orthorhombic Mo1 W1 (space group Cmmm, no. 65) | optB88-vdW (remark: doubtful: it includes the strain energy of another functional's geometry) | energy relative to the Cmm2 structure: -3.1 meV/atom
orthorhombic Mo1 Re1 (space group Cmmm, no. 65) | r2SCAN (remark: doubtful: it includes the strain energy of another functional's geometry) | energy relative to the Cmm2 structure: -24.54 meV/atom